DFT results

compound  space group  system  method  lattice thermal conductivity (LTC) along the highest-LTC direction, HSE06-BTE, 300 K [W/m-K]  orientation-averaged phonon thermal conductivity at 300 K excluding phonon-isotope scattering (BTE with the HSE06 hybrid functional) [W/m-K]  4-phonon scattering normalised by total scattering for heat-transporting modes at 300 K (phonon Boltzmann equation, HSE06 hybrid DFT) [%]  cutoff MFP giving half of the total lattice thermal conductivity at 300 K by the BTE with the HSE06 hybrid functional [nm]  lattice thermal conductivity κa at 300 K (Boltzmann transport, HSE06 hybrid functional) [W/m-K]  lattice contribution to the thermal conductivity along b at 300 K (Boltzmann transport, HSE06 hybrid functional) [W/m-K]
Mo2SiSe4S2  P-3m1, No. 164  temperature: 300  HSE06+D3  49.31  36.33  1.9  97.4  49.31  49.31
ZnBeTe2  P-4m2  temperature: 300  hybrid DFT (HSE06)  21.63  22.39  10.8  114.1  21.63  21.63